DFT results

At the r²SCAN level, Sc2Mg3Tl3 in Pmmm shows a calculated density of 7.16 g/cm^3, an E_hull (compound itself excluded from the hull) of 15 meV/atom, a cohesive energy of 2.65 eV per atom and a DOS at the Fermi level of 0.44 per eV per atom.